{"formula": "ZnIn2CrO6", "sg": "P1", "xc": "r²SCAN+U", "heat of formation [eV per atom]": -1.86}
{"formula": "monoclinic Na3Ca2TaSe6", "sg": "C2/m, no. 12", "xc": "r²SCAN+rVV10 shifted to the HSE06 gap", "theoretical excess of the optical onset over the energy gap [eV]": 0.31, "direct absorption edge (α = 10 μm⁻¹) [eV]": 2.21, "direct contribution to the absorption coefficient at 589 nm [per μm]": 5.2, "theoretical maximum power conversion efficiency of a 0.5 μm thick solar cell from direct absorption [%]": 18.7}
{"formula": "hexagonal La4Au9Al13", "sg": "P-6m2, no. 187", "xc": "r2SCAN", "rigidity modulus [GPa]": 47.4, "elastic modulus (E) [GPa]": 124, "ν": 0.31, "density [g cm⁻³]": 8.71, "inverse volume compressibility [GPa]": 108, "A^U": 0.15}
{"formula": "rhombohedral MgMn5O7F", "sg": "R3m, no. 160", "xc": "r²SCAN+U", "NN Mg–F separation [Å]": 1.93, "NN Mn–O separation [Å]": 1.95}
{"formula": "triclinic MoO3", "sg": "P-1, no. 2", "xc": "r2SCAN", "stiffness coefficient c44 [GPa]": 39.2, "stiffness coefficient c55 [GPa]": 46.7, "stiffness coefficient c66 [GPa]": 50.8, "stiffness coefficient c14 [GPa]": 13.4, "stiffness coefficient c15 [GPa]": 15.7, "stiffness coefficient c16 [GPa]": 16.8}
{"formula": "orthorhombic Ca3RhGe3", "sg": "Cmcm, no. 63", "xc": "r2SCAN", "reflectance at 450 nm [%]": 43, "reflectance at 550 nm [%]": 52, "reflectance at 633 nm [%]": 52, "reflectance at 650 nm [%]": 51}
{"formula": "Ti6Sn2Sb", "sg": "P-62m", "xc": "r2SCAN", "real part of the dielectric function at 633 nm": -0.72, "Im(ε) at 633 nm": 13}
{"formula": "tetragonal TiTaPt6", "sg": "P4/mmm, no. 123", "xc": "r2SCAN", "maximum ρλ over the transport axes [×10⁻¹⁶ Ω m²]": 19.1}
{"formula": "Cu3SnO4", "sg": "Cm", "xc": "r2SCAN", "stiffness coefficient c11 [GPa]": 92.6, "stiffness coefficient c12 [GPa]": 53.9, "stiffness coefficient c13 [GPa]": 67.7, "stiffness coefficient c22 [GPa]": 190, "stiffness coefficient c23 [GPa]": 80.3, "stiffness coefficient c33 [GPa]": 102}
{"formula": "rhombohedral Sc3ZrRu4", "sg": "R-3m, no. 166", "xc": "r2SCAN", "remark": "metallic, and in good metals electrons carry most of the heat", "bulk-to-shear modulus ratio": 2.34, "longitudinal acoustic velocity [km s⁻¹]": 5.68, "shear wave velocity [km s⁻¹]": 2.96, "average speed of sound [km s⁻¹]": 3.32, "Debye characteristic temperature [K]": 388, "κ_min [W m⁻¹ K⁻¹]": 1.0}
{"formula": "purple plague (AuAl2)", "xc": "r2SCAN", "bare plasma frequency ωpl [eV]": 7.77, "rms band velocity at the Fermi level [×10⁵ m/s]": 11.9, "ρλ [×10⁻¹⁶ Ω m²]": 10.1}
{"formula": "tetragonal Cu4TiS4", "sg": "I-42m, no. 121", "xc": "r²SCAN with spin–orbit coupling", "r2SCAN gap with SOC [eV]": 1.58}
{"formula": "KY(SeO3)2", "sg": "Pnma", "measured": "density = 3.831 g/cm³ (calculated from X-ray cell)", "xc": "r2SCAN", "E_hull [meV/atom]": 0.0, "E_coh [eV per atom]": 4.65, "density [g cm⁻³]": 3.78}
{"formula": "hexagonal Ti2SnN", "sg": "P63/mmc, no. 194", "xc": "r2SCAN", "remark": "metallic, and in good metals electrons carry most of the heat", "electronic thermal conductivity from the Wiedemann–Franz law at room temperature [W m⁻¹ K⁻¹]": 26, "bulk-to-shear modulus ratio": 1.74, "longitudinal acoustic velocity [km s⁻¹]": 6.16, "shear wave velocity [km s⁻¹]": 3.51, "average speed of sound [km s⁻¹]": 3.91, "Debye characteristic temperature [K]": 477, "κ_min [W m⁻¹ K⁻¹]": 1.2}
{"formula": "triclinic C10H12N4OS", "sg": "P-1, no. 2", "xc": "r²SCAN+rVV10", "stiffness coefficient c44 [GPa]": 14.8, "stiffness coefficient c55 [GPa]": 9.0, "stiffness coefficient c66 [GPa]": 12.6, "stiffness coefficient c14 [GPa]": 0.3, "stiffness coefficient c15 [GPa]": -3.7, "stiffness coefficient c16 [GPa]": 2.3}
{"formula": "orthorhombic C6H6MnO6S", "sg": "Pnma, no. 62", "xc": "r²SCAN+rVV10", "maximum spin moment within an atomic sphere [μ_B]": 4.19, "splitting between spin-up and spin-down bands averaged over the top 1 eV of filled states [eV]": 0.005, "average spin splitting in the lowest 1 eV of unoccupied states [eV]": 0.014, "energy of the lowest competing magnetic order relative to the lowest altermagnetic order [meV per magnetic atom]": 0.2}
{"formula": "rhombohedral Ca3Pt7Au2", "sg": "R-3m, no. 166", "xc": "r2SCAN", "bare Drude plasma energy [eV]": 3.31, "minimum unscreened ħω_p over polarizations [eV]": 2.78, "plasmonic FOM (−Re ε/Im ε) at 633 nm": 0.38, "αs (opaque sample) [%]": 37, "luminous transmittance T_lum for a 10 nm thin film [%]": 25, "width of the hyperbolic region [eV]": 0.00}
{"formula": "Hf2MnAl3", "sg": "P63/mmc", "xc": "r2SCAN", "maximum ρλ over the transport axes [×10⁻¹⁶ Ω m²]": 45.4}
{"formula": "orthorhombic ordered Sr0.25Ca0.75Ge0.25Si0.75", "sg": "Pmm2, no. 25", "xc": "r2SCAN", "average QTAIM atomic volume of Sr [Å^3]": 20.5, "average QTAIM atomic volume of Ca [Å^3]": 15.4, "average QTAIM atomic volume of Ge [Å^3]": 33.3, "average QTAIM atomic volume of Si [Å^3]": 33.3}
{"formula": "CsKCd2P2", "sg": "P-3m1", "xc": "r²SCAN+rVV10", "heat of formation [eV per atom]": -0.47}
{"formula": "monoclinic SnMoF6", "sg": "C2/m, no. 12", "xc": "r²SCAN+U", "density [g cm⁻³]": 3.65}
{"formula": "YAsO3", "sg": "P21/m", "xc": "HSE06", "theoretical bandgap energy [eV]": 3.73}
{"formula": "monoclinic FrInP2S7", "sg": "C2, no. 5", "xc": "HSE06", "theoretical bandgap energy [eV]": 3.12}
{"formula": "tetragonal FeAgAl2", "sg": "P4/mmm, no. 123", "xc": "r2SCAN", "bare plasma frequency ωpl [eV]": 4.76, "rms band velocity at the Fermi level [×10⁵ m/s]": 6.39, "ρλ [×10⁻¹⁶ Ω m²]": 14.6, "min. plasma freq. [eV]": 3.53, "max. plasma freq. [eV]": 5.27, "ρλ along the most favorable axis [×10⁻¹⁶ Ω m²]": 12.2}